DFT results

crystal, system, theory, remark, C_Q(¹⁷O) [MHz]
a-InGaZnO₄ at a low density of 5.53 g/cm³, "O atom (bonded to 1 In and 2 Ga; 3.17 Å from the defect) at interstitial H (charge +1; as a hydroxyl; nearest metals Zn at 2.5 Å, Zn at 2.5 Å, In at 2.8 Å, Zn at 3.4 Å and In at 3.5 Å)", HSE06 on r2SCAN geometries, such values missed their lab check; a learned potential made the glass, 3.33